First-principles data

zinc blende AlP (F4̄3m), molybdenum replacing aluminum, 1 × 10^20 defects per cm^3, each with charge +1 and 2 unpaired electrons, no phonon scattering by free carriers; r2SCAN + T-matrix and Boltzmann transport (remark: this method missed its lab check on dopants that give free carriers; leaves out scattering by the defect's spin or reorientation); lattice thermal conductivity at 300 K with defect scattering from the mass difference only 52.1 W/mK
β-Si₃N₄ (P6₃/m), hydrogen replacing nitrogen, N(2c) site on the threefold axis, neutral, off-center H, defect concentration 1 × 10²⁰ cm⁻³, directionally averaged; HSE06 (partly with r2SCAN force constants) + T-matrix and Boltzmann transport (remark: the same calculation in r2SCAN missed its lab check; this method makes the pure crystal's conductivity far too high; rough, as an atom is too loosely held to be harmonic); κph at 300 K for a 20 nm phonon-boundary scattering length 17.9 W/mK; κph at 300 K for a 100 nm phonon-boundary scattering length 33.1 W/mK; κph at 300 K for a 1000 nm phonon-boundary scattering length 52.4 W/mK
4H-SiC, calcium replacing silicon, 4H, Si(k) site, q = -2, defect concentration 1×10²⁰ cm⁻³, free-carrier scattering neglected; r2SCAN + T-matrix and Boltzmann transport (remark: this method missed its lab check on dopants that give free carriers; the defect's scattering is probably a little low); in-plane (⊥ c) lattice thermal conductivity at 300 K 195 W/mK; phonon thermal conductivity parallel to the c-axis at T = 300 K 166 W/mK
MgO (Fm-3m), interstitial P, charge +3, no free-carrier scattering, 1e20 defects/cm³; PBEsol (partly with r2SCAN force constants) + T-matrix and Boltzmann transport (remark: the same calculation in r2SCAN missed its lab check on dopants that give free carriers; the defect's scattering is probably a little low); phonon thermal conductivity at 300 K including only the defect's force-constant perturbation and not its mass 30.6 W/mK
InAs, carbon replacing indium, q = +1, defect density 1×10²⁰ cm⁻³, without phonon-carrier scattering; HSE06 (partly with r2SCAN force constants) + T-matrix and Boltzmann transport (remark: the same calculation in r2SCAN missed its lab check on dopants that give free carriers; the defect's scattering is probably a little low; from a small supercell, whose images affect the defect strongly); phonon thermal conductivity at 300 K with defect-induced force-constant changes but no mass difference 18.2 W/mK
ZnO, selenium replacing oxygen, uncharged defects, concentration 1×10^20 cm^-3; PBEsol (partly with r2SCAN force constants) + T-matrix and Boltzmann transport (remark: the same calculation in r2SCAN missed its lab check); in-plane (⊥ c) lattice thermal conductivity at 300 K 28.6 W/mK; phonon thermal conductivity parallel to the c-axis at T = 300 K 32.7 W/mK
monoclinic Ga₂O₃, iron replacing gallium, octahedral Ga site, charge +2, 3 unpaired electrons, no free-carrier scattering, 1e20 defects/cm³, averaged over directions; PBEsol (partly with r2SCAN force constants) + T-matrix and Boltzmann transport (remark: the same calculation in r2SCAN missed its lab check on dopants that give free carriers; the defect's scattering is probably a little low; leaves out scattering by the defect's spin or reorientation; the change in the bonds probably reaches beyond the atoms calculated; sensitive to a small gap between the defect's levels); κph at 300 K for a 20 nm phonon-boundary scattering length 5.19 W/mK; κph at 300 K for a 100 nm phonon-boundary scattering length 8.19 W/mK; κph at 300 K for a 1000 nm phonon-boundary scattering length 12.3 W/mK
alpha-Al₂O₃ (R3̄c), cobalt replacing aluminum, uncharged defects, concentration 1×10^20 cm^-3; PBEsol (partly with r2SCAN force constants) + T-matrix and Boltzmann transport (remark: the same calculation in r2SCAN missed its lab check); in-plane (⊥ c) lattice thermal conductivity at 300 K 33.7 W/mK; phonon thermal conductivity parallel to the c-axis at T = 300 K 34.3 W/mK
InP, cobalt replacing indium, 1 × 10^20 defects per cm^3, each with charge -1 and 3 unpaired electrons, no phonon scattering by free carriers; r2SCAN + T-matrix and Boltzmann transport (remark: this method missed its lab check on dopants that give free carriers; leaves out scattering by the defect's spin or reorientation); lattice thermal conductivity at 300 K with defect scattering from the mass difference only 42.4 W/mK
ZnInGaO₄ (R3m), tungsten replacing zinc, orientationally averaged, ordered configuration, +4 charge state, without scattering by free carriers; PBEsol (partly with r2SCAN force constants) + T-matrix and Boltzmann transport (remark: the same calculation in r2SCAN missed its lab check on dopants that give free carriers; the defect's scattering is probably a little low; the real, disordered material conducts heat much less well); kL (300 K, defect conc. 1e17 cm⁻³) 23.2 W/mK; κL at 300 K with 1 × 10¹⁸ defects/cm³ 22.9 W/mK; κph (T = 300 K, n_def = 1 × 10¹⁹ cm⁻³) 21.0 W/mK; phonon thermal conductivity at 300 K and a defect density of 1 × 10²⁰ cm⁻³ 14.3 W/mK; lattice thermal conductivity at 300 K for a defect concentration of 1 × 10²¹ cm⁻³ 6.74 W/mK
AlN, vanadium replacing aluminum, charge state +2, free-carrier scattering neglected, defect concentration 1 × 10²⁰ cm⁻³, directionally averaged; r2SCAN + T-matrix and Boltzmann transport (remark: this method missed its lab check on dopants that give free carriers; the defect's scattering is probably a little low); phonon thermal conductivity at 300 K with defect-induced force-constant changes but no mass difference 257 W/mK
monoclinic HfO₂ (P2₁/c), calcium replacing hafnium, charge state -2, free-carrier scattering neglected, defect concentration 1 × 10²⁰ cm⁻³, directionally averaged; PBEsol (partly with r2SCAN force constants) + T-matrix and Boltzmann transport (remark: the same calculation in r2SCAN missed its lab check on dopants that give free carriers; the host's anharmonic force constants fit less well than usual); lattice thermal conductivity at 300 K with defect scattering from the mass difference only 12.4 W/mK
wurtzite GaN (P63mc), interstitial Ni, charge +2, 2 unpaired electrons, no free-carrier scattering, 1e20 defects/cm³, averaged over directions; HSE06 (partly with r2SCAN force constants) + T-matrix and Boltzmann transport (remark: the same calculation in r2SCAN missed its lab check on dopants that give free carriers; the defect's scattering is probably a little low; leaves out scattering by the defect's spin or reorientation); phonon thermal conductivity at 300 K including only the defect's force-constant perturbation and not its mass 131 W/mK
GaAs, fluorine replacing arsenic, off-centre F configuration, q = +2, n_def = 1 × 10^20 cm^-3, phonon–electron scattering omitted; r2SCAN + T-matrix and Boltzmann transport (remark: this method missed its lab check on dopants that give free carriers; the defect's scattering is probably a little low); κph at 300 K for a 20 nm phonon-boundary scattering length 4.81 W/mK; κph at 300 K for a 100 nm phonon-boundary scattering length 8.03 W/mK; κph at 300 K for a 1000 nm phonon-boundary scattering length 12.1 W/mK
Si, platinum at an interstitial site, neutral charge state; HSE06 (partly with r2SCAN force constants) + T-matrix and Boltzmann transport (remark: the same calculation in r2SCAN missed its lab check; from a small supercell, whose images affect the defect strongly; rough, as an atom is too loosely held to be harmonic); kL (300 K, defect conc. 1e17 cm⁻³) 172 W/mK; κL at 300 K with 1 × 10¹⁸ defects/cm³ 161 W/mK; κph (T = 300 K, n_def = 1 × 10¹⁹ cm⁻³) 124 W/mK; phonon thermal conductivity at 300 K and a defect density of 1 × 10²⁰ cm⁻³ 55.9 W/mK
GaP, sodium replacing gallium, q = -2, defect density 1×10²⁰ cm⁻³, without phonon-carrier scattering; HSE06 (partly with r2SCAN force constants) + T-matrix and Boltzmann transport (remark: the same calculation in r2SCAN missed its lab check on dopants that give free carriers; the defect's scattering is probably a little low); phonon thermal conductivity at 300 K with defect-induced force-constant changes but no mass difference 34.7 W/mK
rutile GeO₂ (P4₂/mnm), isotropic average; HSE06 (partly with r2SCAN force constants) + Boltzmann transport (3- and 4-phonon and isotope scattering) (remark: not checked against measurements); κph at 300 K for a 20 nm phonon-boundary scattering length 15.2 W/mK; κph at 300 K for a 100 nm phonon-boundary scattering length 27.9 W/mK; κph at 300 K for a 1000 nm phonon-boundary scattering length 42.7 W/mK
zinc blende Ge₀.₅Si₀.₅, vanadium replacing silicon, ordered configuration, -1 charge state, 2 unpaired spins, carrier scattering excluded, defect density 1e20 cm⁻³; PBEsol (partly with r2SCAN force constants) + T-matrix and Boltzmann transport (remark: the same calculation in r2SCAN missed its lab check on dopants that give free carriers; leaves out scattering by the defect's spin or reorientation; from a small supercell, whose images affect the defect strongly; the real, disordered material conducts heat much less well); lattice thermal conductivity at 300 K with defect scattering from the mass difference only 97.8 W/mK; phonon thermal conductivity at 300 K with defect-induced force-constant changes but no mass difference 44.9 W/mK
zinc-blende AlAs (F-43m), Zn on Al's site, charge -1, no free-carrier scattering, 1e20 defects/cm³; r2SCAN + T-matrix and Boltzmann transport (remark: this method missed its lab check on dopants that give free carriers; the defect's scattering is probably a little low); κph at 300 K for a 20 nm phonon-boundary scattering length 7.61 W/mK; κph at 300 K for a 100 nm phonon-boundary scattering length 17.1 W/mK; κph at 300 K for a 1000 nm phonon-boundary scattering length 32.9 W/mK
diamond (C), substitutional chromium atom, neutral charge state, spin magnetic moment 2 μB; HSE06 (partly with r2SCAN force constants) + T-matrix and Boltzmann transport (remark: the same calculation in r2SCAN missed its lab check; leaves out scattering by the defect's spin or reorientation; from a small supercell, whose images affect the defect strongly); kL (300 K, defect conc. 1e17 cm⁻³) 2590 W/mK; κL at 300 K with 1 × 10¹⁸ defects/cm³ 2420 W/mK; κph (T = 300 K, n_def = 1 × 10¹⁹ cm⁻³) 1680 W/mK; phonon thermal conductivity at 300 K and a defect density of 1 × 10²⁰ cm⁻³ 626 W/mK
zinc-blende BP (F-43m), interstitial C, charge +1, 1 unpaired electron, no free-carrier scattering, 1e20 defects/cm³; r2SCAN + T-matrix and Boltzmann transport (remark: this method missed its lab check on dopants that give free carriers; leaves out scattering by the defect's spin or reorientation); κph at 300 K for a 20 nm phonon-boundary scattering length 27.0 W/mK; κph at 300 K for a 100 nm phonon-boundary scattering length 59.9 W/mK; κph at 300 K for a 1000 nm phonon-boundary scattering length 106 W/mK
diamond-cubic Ge (Fd-3m), W on Ge's site, neutral, 2 unpaired electrons, 1e20 defects/cm³; r2SCAN + T-matrix and Boltzmann transport (remark: this method missed its lab check; leaves out scattering by the defect's spin or reorientation); κph at 300 K for a 20 nm phonon-boundary scattering length 6.67 W/mK; κph at 300 K for a 100 nm phonon-boundary scattering length 12.5 W/mK; κph at 300 K for a 1000 nm phonon-boundary scattering length 20.5 W/mK
bixbyite In2O3 (Ia-3), interstitial Al, charge +3, no free-carrier scattering; PBEsol (partly with r2SCAN force constants) + T-matrix and Boltzmann transport (remark: the same calculation in r2SCAN missed its lab check on dopants that give free carriers; the defect's scattering is probably a little low); kL (300 K, defect conc. 1e17 cm⁻³) 12.8 W/mK; κL at 300 K with 1 × 10¹⁸ defects/cm³ 12.7 W/mK; κph (T = 300 K, n_def = 1 × 10¹⁹ cm⁻³) 11.8 W/mK; phonon thermal conductivity at 300 K and a defect density of 1 × 10²⁰ cm⁻³ 8.25 W/mK
BN (F4̄3m), iron at an interstitial site, q = +2, without phonon-carrier scattering; r2SCAN + T-matrix and Boltzmann transport (remark: this method missed its lab check on dopants that give free carriers; the defect's scattering is probably a little low; rough, as a distortion around the defect is nearly unstable); kL (300 K, defect conc. 1e17 cm⁻³) 808 W/mK; κL at 300 K with 1 × 10¹⁸ defects/cm³ 761 W/mK; κph (T = 300 K, n_def = 1 × 10¹⁹ cm⁻³) 541 W/mK; phonon thermal conductivity at 300 K and a defect density of 1 × 10²⁰ cm⁻³ 205 W/mK